Simulation summary

[optB88-vdW] TaMoS₄ (P6̄m2, no. 187), neutral missing tantalum atom, supercell of 24 atoms: D(E) averaged from about 0.4 eV below to about 0.4 eV above EF = 0.286 states/eV per atom
[r²SCAN] TiTaSi₄ (F222, no. 22), neutral missing titanium atom, relative to the pure elements, supercell of 48 atoms: energy of formation = 4.00 eV
[PBEsol+D3(BJ)] cristobalite-type GeO₂ (P4₁2₁2, no. 92), (001) surface plane, 9.0 Å thick film (remark: doubtful: it includes the strain energy of another functional's geometry): surface formation energy = 1.69 J m⁻²
[PW91] CoPtSi2 (Pmn21), (100) surface, 6.8 Å film (remark: doubtful: it includes the strain energy of another functional's geometry): surface formation energy = 2.04 J m⁻²